DFT results

LaAgO2 (P6_3/mmc, #194), T = 300 K
functional: r²SCAN
median mean free path of heat carriers: 110 nm
median phonon group velocity (heat-carrying modes): 2.5 km/s
median relaxation time of heat-carrying phonons: 40 ps

B2AsP (I-42d), at 600 K
functional: r²SCAN
median mean free path of heat carriers: 290 nm
median phonon group velocity (heat-carrying modes): 4.7 km/s
median relaxation time of heat-carrying phonons: 64 ps

ScAlWO6 (P-31c, #163), T = 600 K
functional: r²SCAN
median mean free path of heat carriers: 16 nm
median phonon group velocity (heat-carrying modes): 3.2 km/s
median relaxation time of heat-carrying phonons: 3.6 ps

Ca3ScRhO6 (R-3c, #167), T = 300 K
functional: r²SCAN
median mean free path of heat carriers: 13 nm
median phonon group velocity (heat-carrying modes): 3.6 km/s
median relaxation time of heat-carrying phonons: 3.3 ps

ZrCl3 (C2/m), at 600 K
functional: r2SCAN+rVV10
median mean free path of heat carriers: 11 nm
median phonon group velocity (heat-carrying modes): 2.1 km/s
median relaxation time of heat-carrying phonons: 4.5 ps

PbS (P63mc), at 300 K
functional: r2SCAN+rVV10
median mean free path of heat carriers: 4.4 nm
median phonon group velocity (heat-carrying modes): 1.5 km/s
median relaxation time of heat-carrying phonons: 3.7 ps

SrNb4O6 (P4/mmm, #123), T = 300 K
functional: r²SCAN
median mean free path of heat carriers: 8.5 nm
median phonon group velocity (heat-carrying modes): 2.8 km/s
median relaxation time of heat-carrying phonons: 3.4 ps

La2CuZnAs2O2 (P-4m2, #115), T = 300 K
functional: r²SCAN
median mean free path of heat carriers: 16 nm
median phonon group velocity (heat-carrying modes): 2.4 km/s
median relaxation time of heat-carrying phonons: 8.4 ps

BiNi2FeO6 (R3), at 600 K
functional: r2SCAN+U
median mean free path of heat carriers: 41 nm
median phonon group velocity (heat-carrying modes): 3.1 km/s
median relaxation time of heat-carrying phonons: 11 ps

MnTaMoO6 (P42nm), at 600 K
functional: r2SCAN+U
median mean free path of heat carriers: 8.5 nm
median phonon group velocity (heat-carrying modes): 3.0 km/s
median relaxation time of heat-carrying phonons: 2.2 ps

AuSbO3 (C2/m), at 300 K
functional: r²SCAN
median mean free path of heat carriers: 57 nm
median phonon group velocity (heat-carrying modes): 2.3 km/s
median relaxation time of heat-carrying phonons: 28 ps

β-HfNBr, T = 300 K
functional: r2SCAN+rVV10
median mean free path of heat carriers: 40 nm
median phonon group velocity (heat-carrying modes): 2.4 km/s
median relaxation time of heat-carrying phonons: 16 ps

Sc6IrO12 (R-3, #148), T = 600 K
functional: r²SCAN
median mean free path of heat carriers: 21 nm
median phonon group velocity (heat-carrying modes): 3.9 km/s
median relaxation time of heat-carrying phonons: 4.7 ps

MgAl2S4 (Pnma, #62), T = 600 K
functional: r²SCAN
median mean free path of heat carriers: 15 nm
median phonon group velocity (heat-carrying modes): 3.6 km/s
median relaxation time of heat-carrying phonons: 3.5 ps

orthorhombic Ga2Se3, T = 600 K
functional: r2SCAN+rVV10
median mean free path of heat carriers: 20 nm
median phonon group velocity (heat-carrying modes): 1.9 km/s
median relaxation time of heat-carrying phonons: 10 ps

Y2Te3 (C2/m), at 300 K
functional: r2SCAN+rVV10
median mean free path of heat carriers: 52 nm
median phonon group velocity (heat-carrying modes): 1.7 km/s
median relaxation time of heat-carrying phonons: 24 ps

antifluorite Na2Se (Fm-3m), at 300 K
functional: r2SCAN+rVV10
median mean free path of heat carriers: 14 nm
median phonon group velocity (heat-carrying modes): 2.2 km/s
median relaxation time of heat-carrying phonons: 6.3 ps

Ti2Ni2AlSb (I-42d, #122), T = 300 K
functional: r²SCAN
median mean free path of heat carriers: 91 nm
median phonon group velocity (heat-carrying modes): 3.5 km/s
median relaxation time of heat-carrying phonons: 21 ps

Cu2CdSiTe2Se2 (Fmm2, #42), T = 600 K
functional: r2SCAN+rVV10
median mean free path of heat carriers: 45 nm
median phonon group velocity (heat-carrying modes): 1.9 km/s
median relaxation time of heat-carrying phonons: 21 ps

InSiTe3 (C2/m, #12), T = 300 K
functional: r2SCAN+rVV10
median mean free path of heat carriers: 55 nm
median phonon group velocity (heat-carrying modes): 2.0 km/s
median relaxation time of heat-carrying phonons: 23 ps

AgAuAl2O4 (P-6m2, #187), T = 600 K
functional: r²SCAN
median mean free path of heat carriers: 15 nm
median phonon group velocity (heat-carrying modes): 4.2 km/s
median relaxation time of heat-carrying phonons: 4.3 ps

ordered Sr0.25Ca0.75Se (P4/mmm, #123), T = 300 K
functional: r2SCAN+rVV10
median mean free path of heat carriers: 32 nm
median phonon group velocity (heat-carrying modes): 2.4 km/s
median relaxation time of heat-carrying phonons: 13 ps

Mn2NbO3(PO4) (Cm, #8), T = 300 K
functional: r2SCAN+U
median mean free path of heat carriers: 14 nm
median phonon group velocity (heat-carrying modes): 3.0 km/s
median relaxation time of heat-carrying phonons: 4.2 ps

BiNbO4 (P-1, #2), T = 300 K
functional: r²SCAN
median mean free path of heat carriers: 14 nm
median phonon group velocity (heat-carrying modes): 2.1 km/s
median relaxation time of heat-carrying phonons: 6.7 ps